Calculated properties

When AuPdSrBa (F$\bar{4}$3m) is calculated with DFT-r2SCAN, the absorption of a small sphere in water (400 to 700 nm) is 20 μm²/μm³ and the absorption of a small sphere in water (700 to 1350 nm) is 11 μm²/μm³.

When Ga$_{9}$Ni$_{2}$Ca$_{3}$ (Immm) is calculated with DFT-r2SCAN, the mean Bader basin volume (Ca) is 13.3 Å³, the mean Bader basin volume (Ni) is 15.8 Å³ and the mean Bader basin volume (Ga) is 19.5 Å³.

We ran r2SCAN+U on TmFeO3 (Pnma) and found that its shear modulus is 93.5 GPa, its Young's modulus is 243 GPa, its Poisson ratio is 0.30, its density is 8.27 g/cm³, its hydrostatic bulk modulus is 198 GPa and its universal anisotropy index is 0.16. In experiments on it, the density is 8.15 g/cm³ (orthorhombic perovskite).

We ran r2SCAN+U+rVV10 on Mn$_{3}$F$_{8}$·12H$_{2}$O (P$\bar{1}$) and found that its electrons per atom (filled shells, F 2p) is 5.6 and its band centre from the valence band top (filled shells, F 2p) is -4.57 eV.

We ran DFT-r2SCAN on TiNbMnRh (P4mm) and found that its states at the Fermi level per eV per atom of its element (Ti 3d) is 0.35, its states at the Fermi level per eV per atom of its element (Nb 4d) is 0.59, its states at the Fermi level per eV per atom of its element (Mn 3d) is 0.30 and its states at the Fermi level per eV per atom of its element (Rh 4d) is 0.26.

When RuTlK$_{2}$Cl$_{6}$ (P$\bar{1}$) is calculated with DFT-HSE06, the computed least direct gap is 2.03 eV.

When GaV$_{4}$SiN$_{2}$ (P$\bar{6}$m2) is calculated with DFT-r2SCAN, the field gradient Vzz (N) is 0.36 ×10²¹ V/m², the field gradient's asymmetry (N) is 0.39, the quadrupole coupling size (N) is 0.176 MHz and the highest NQR line (N) is 0.149 MHz.

When FrPb2F5 (I4/mmm) is calculated with r2SCAN shifted to the HSE06 gap + SOC, the refractive index at long wavelengths is 1.85, the electronic permittivity is 3.41, the refractive index at 589 nm is 1.89, the birefringence at long wavelengths is 0.067, the birefringence at 589 nm is 0.080 and the Abbe number is 24.

We ran DFT-r2SCAN on CaSn2F6 (C2/c) and found that its energy above hull is 47 meV/atom, its cohesive energy is 4.52 eV/atom, its density is 4.57 g/cm³ and its formation energy with spin-orbit coupling is -2.972 eV/atom.

When CoCuLiF$_{6}$ (P4$_{2}$nm) is calculated with r2SCAN+U, the energy above hull is 7 meV/atom and the density is 4.21 g/cm³.

When Pd$_{3}$Te$_{2}$ (Ibam) is calculated with DFT-r2SCAN, the mean Bader charge (Pd) is -0.13 e and the mean Bader charge (Te) is 0.19 e.

When PtAgF$_{5}$ (C2/c) is calculated with DFT-r2SCAN, the electrons per atom (filled shells, Ag 4d) is 9.9, the band centre from the valence band top (filled shells, Ag 4d) is -0.66 eV, the electrons per atom (filled shells, Pt 5d) is 7.4, the band centre from the valence band top (filled shells, Pt 5d) is -4.36 eV, the electrons per atom (filled shells, F 2p) is 5.5 and the band centre from the valence band top (filled shells, F 2p) is -4.68 eV.

We ran DFT-r2SCAN on Pd$_{2}$HgRbF$_{8}$ (P$\bar{1}$) and found that its volume is 16.6 Å³ per atom.

When CdBeSi$_{2}$As$_{4}$ (I$\bar{4}$) is calculated with r2SCAN + SOC, the valence split off energy is 0.29 eV, the valence spin splitting is 0.00 meV and the conduction spin splitting is 0.00 meV.

We ran DFT-r2SCAN on IrY$_{2}$Si (P2$_{1}$/m) and found that its electrons per atom (filled shells, Y 4d) is 2.0, its band centre from the Fermi level (filled shells, Y 4d) is -2.19 eV, its electrons per atom (filled shells, Ir 5d) is 8.1, its band centre from the Fermi level (filled shells, Ir 5d) is -2.74 eV, its electrons per atom (filled shells, Si 3p) is 3.1 and its band centre from the Fermi level (filled shells, Si 3p) is -2.74 eV.

When NiLa$_{2}$PN (P2$_{1}$/m) is calculated with DFT-r2SCAN, the absorption of a small sphere in water (400 to 700 nm) is 14 μm²/μm³ and the absorption of a small sphere in water (700 to 1350 nm) is 5.0 μm²/μm³.